Computed values

Q: What does ωB97X-D3(BJ) give for the reactant complex of the gas-phase protolysis Nb((CH3)3CN)(N(CH3)2)3 + CH3OH → Nb((CH3)3CN)(N(CH3)2)2(CH3O) + HN(CH3)2 (singlet)?
A: The relative entropy at 298 K and 1 bar (vs. separated reactants) is -144.2 J/(mol K) and the net charge of the first reactant fragment from Hirshfeld population analysis is 0.07 e.

Task: estimate the ωB97X-D3(BJ) result for the reactant complex of the gas-phase abstraction Co(Me-amd)2 + OH → Co(CH3NC(CH2)NCH3)(Me-amd) + H2O (quintet; Me-amd: N,N'-dimethylacetamidinate).
Answer: relative entropy at 298 K and 1 bar (vs. separated reactants) -128.8 J/(mol K), Co···O separation in the additional bonding contact between the reactants 1.79 Å, Co-O Mayer bond order (extra bond between the reactants) 1.10, net charge of the first reactant fragment from Hirshfeld population analysis 0.23 e and net spin population (α − β) on the first reactant moiety 3.67

Task: estimate the ωB97X-D3(BJ) result for the gas-phase adduct of Ga(OH)F2 with H2O preceding protonolysis to Ga(OH)2F and HF (singlet).
Answer: relative entropy at 298 K and 1 bar (vs. separated reactants) -131.8 J/(mol K) and net charge of the first reactant fragment from Hirshfeld population analysis -0.27 e

Task: estimate the ωB97X-D3(BJ) result for the reactant complex of the gas-phase oxidative addition CuCp + HI → CuHCpI (singlet).
Answer: relative entropy at 298 K and 1 bar (vs. separated reactants) -103.0 J/(mol K) and net charge of the first reactant fragment from Hirshfeld population analysis -0.16 e

Task: estimate the ωB97X-D3(BJ) result for the product complex of the gas-phase ligand exchange Co(tmeda)Cl2 + SiH(CH3)3 → CoH(tmeda)Cl + SiCl(CH3)3 (quartet; tmeda: tetramethylethylenediamine).
Answer: relative entropy at 298 K and 1 bar (vs. separated reactants) -157.9 J/(mol K), net charge of the first reactant fragment from Hirshfeld population analysis 0.03 e and net spin population (α − β) on the first reactant moiety 2.92

Q: What does ωB97X-D3(BJ) give for the gas-phase adduct of AlF2I with HI preceding protonolysis to AlFI2 and HF (singlet)?
A: The relative entropy at 298 K and 1 bar (vs. separated reactants) is -122.7 J/(mol K) and the net charge of the first reactant fragment from Hirshfeld population analysis is -0.31 e.

Q: What does ωB97X-D3(BJ) give for the reactant complex of the gas-phase ligand exchange Ti(CH3)Cl3 + Al(N(CH3)2)3 → Ti(N(CH3)2)Cl3 + Al(N(CH3)2)2(CH3) (singlet)?
A: The relative entropy at 298 K and 1 bar (vs. separated reactants) is -194.3 J/(mol K), the Cl···Al separation in the additional bonding contact between the reactants is 2.23 Å, the Cl-Al Mayer bond order (extra bond between the reactants) is 0.70 and the net charge of the first reactant fragment from Hirshfeld population analysis is -0.07 e.

Q: What does ωB97X-D3(BJ) give for the product complex (PC) for the ligand exchange SiCl3CH2CH3(g) + Zn(C2H5)2(g) → SiCl2(CH2CH3)2(g) + Zn(C2H5)Cl(g) (singlet)?
A: The relative entropy at 298 K and 1 bar (vs. separated reactants) is -177.6 J/(mol K) and the net charge of the first reactant fragment from Hirshfeld population analysis is -0.16 e.

Q: What does ωB97X-D3(BJ) (ωB97X-V for some structures) give for an intermediate of the gas-phase insertion Ru(CH3)Cp(CO)2 + SiF2 → Ru(SiF2CH3)Cp(CO)2 (singlet, with both the old and the new bonds)?
A: The relative entropy at 298 K and 1 bar (vs. separated reactants) is -159.1 J/(mol K).

Q: What does ωB97X-D3(BJ) give for the product complex (PC) for the ligand exchange SiBr2(CH3)2(g) + Al(CH3)3(g) → SiBr(CH3)3(g) + Al(CH3)2Br(g) (singlet)?
A: The relative entropy at 298 K and 1 bar (vs. separated reactants) is -167.7 J/(mol K), the Br···Al separation in the additional bonding contact between the reactants is 2.63 Å, the Br-Al Mayer bond order (extra bond between the reactants) is 0.38 and the net charge of the first reactant fragment from Hirshfeld population analysis is 0.06 e.

Q: What does ωB97X-D3(BJ) give for the product complex of the gas-phase ligand exchange Cu(dmap)2 + SiH(CH3)3 → CuH(dmap) + Si(CH3)3(OCH(CH2N(CH3)2)(CH3)) (doublet; dmap: 1-dimethylamino-2-propoxide)?
A: The relative entropy at 298 K and 1 bar (vs. separated reactants) is -174.2 J/(mol K), the net charge of the first reactant fragment from Hirshfeld population analysis is 0.09 e and the net spin population (α − β) on the first reactant moiety is 0.87.

Task: estimate the ωB97X-D3(BJ) result for the product complex of the gas-phase protolysis Sc(MeCp)3 + CH3OH → Sc(CH3O)(MeCp)2 + MeCpH (singlet; MeCpH: 1-methylcyclopentadiene).
Answer: relative entropy at 298 K and 1 bar (vs. separated reactants) -133.9 J/(mol K) and net charge of the first reactant fragment from Hirshfeld population analysis 0.22 e

Task: estimate the ωB97X-D3(BJ) result for the reactant complex of the gas-phase ligand exchange Pt(CH3)2F4 + Al(CH3)3 → Pt(CH3)3F3 + Al(CH3)2F (singlet).
Answer: relative entropy at 298 K and 1 bar (vs. separated reactants) -187.4 J/(mol K) and net charge of the first reactant fragment from Hirshfeld population analysis 0.31 e

Q: What does ωB97X-D3(BJ) give for an intermediate of the gas-phase ligand exchange Hf(N(CH3)2)4 + BCl3 → Hf(N(CH3)2)3Cl + BCl2N(CH3)2 (singlet, with both the old and the new bonds)?
A: The relative entropy at 298 K and 1 bar (vs. separated reactants) is -217.2 J/(mol K), the Hf···Cl separation in the additional bonding contact between the reactants is 2.81 Å, the Hf-Cl Mayer bond order (extra bond between the reactants) is 0.32 and the net charge of the first reactant fragment from Hirshfeld population analysis is 0.12 e.

Task: estimate the ωB97X-D3(BJ) result for an intermediate of the gas-phase ligand exchange Ti(CH3CH(CH3)O)4 + BH3 → TiH(CH3CH(CH3)O)3 + BH2OCH(CH3)2 (singlet, with both the old and the new bonds).
Answer: relative entropy at 298 K and 1 bar (vs. separated reactants) -158.0 J/(mol K) and net charge of the first reactant fragment from Hirshfeld population analysis 0.28 e

Task: estimate the ωB97X-D3(BJ) result for the post-abstraction complex for Ti(CH3)Cl3 + NH2 → Ti(CH2)Cl3 + NH3 (gas phase) (doublet).
Answer: relative entropy at 298 K and 1 bar (vs. separated reactants) -136.2 J/(mol K), Ti···N separation in the additional bonding contact between the reactants 2.27 Å, Ti-N Mayer bond order (extra bond between the reactants) 0.41, net charge of the first reactant fragment from Hirshfeld population analysis -0.11 e and net spin population (α − β) on the first reactant moiety 0.99

Task: estimate the ωB97X-D3(BJ) result for the reactant complex of the gas-phase abstraction Co(Me-amd)2 + CH3 → Co(CH3NC(CH3)NCH2)(Me-amd) + CH4 (triplet; Me-amd: N,N'-dimethylacetamidinate).
Answer: relative entropy at 298 K and 1 bar (vs. separated reactants) -151.3 J/(mol K), Co···C separation in the additional bonding contact between the reactants 1.95 Å, Co-C Mayer bond order (extra bond between the reactants) 0.99, net charge of the first reactant fragment from Hirshfeld population analysis 0.11 e and net spin population (α − β) on the first reactant moiety 2.13

Task: estimate the ωB97X-D3(BJ) result for the reactant complex of the gas-phase abstraction Ru(C2H5)Cp(CO)2 + F → Ru(C2H4)Cp(CO)2 + HF (doublet).
Answer: relative entropy at 298 K and 1 bar (vs. separated reactants) -114.2 J/(mol K), Ru···F separation in the additional bonding contact between the reactants 2.07 Å, Ru-F Mayer bond order (extra bond between the reactants) 0.60, net charge of the first reactant fragment from Hirshfeld population analysis 0.38 e and net spin population (α − β) on the first reactant moiety 0.91

Q: What does ωB97X-D3(BJ) give for the reactant complex of the gas-phase ligand exchange NbCp(CO)4 + AlCl3 → NbCl(CO)4 + AlCpCl2 (singlet)?
A: The relative entropy at 298 K and 1 bar (vs. separated reactants) is -180.4 J/(mol K), the O···Al separation in the additional bonding contact between the reactants is 1.93 Å, the O-Al Mayer bond order (extra bond between the reactants) is 0.55 and the net charge of the first reactant fragment from Hirshfeld population analysis is 0.30 e.

Task: estimate the ωB97X-D3(BJ) result for the product complex of the gas-phase ligand exchange HfH2F2 + SiH4 → HfH3F + SiH3F (singlet).
Answer: relative entropy at 298 K and 1 bar (vs. separated reactants) -123.7 J/(mol K) and net charge of the first reactant fragment from Hirshfeld population analysis -0.08 e

Task: estimate the ωB97X-D3(BJ) result for the product complex (PC) for the ligand exchange NbH3F2(g) + SiH4(g) → NbH4F(g) + SiH3F(g) (singlet).
Answer: relative entropy at 298 K and 1 bar (vs. separated reactants) -144.3 J/(mol K), Nb···Si separation in the additional bonding contact between the reactants 2.55 Å, Nb-Si Mayer bond order (extra bond between the reactants) 0.63, niobium–hydrogen interatomic distance (shorter additional reactant–reactant bond) 1.94 Å, bond order (Mayer) of the shorter extra niobium–hydrogen bond joining the two reactants 0.34 and Nb–H bond length for the longer additional bond between the two reactants 2.13 Å

Task: estimate the ωB97X-D3(BJ) result for the reactant complex of the gas-phase ligand exchange RhCl3 + Si(CH3)3(N(CH3)2) → Rh(N(CH3)2)Cl2 + SiCl(CH3)3 (singlet) (remark: a ground state's spin is unsure).
Answer: relative entropy at 298 K and 1 bar (vs. separated reactants) -220.7 J/(mol K)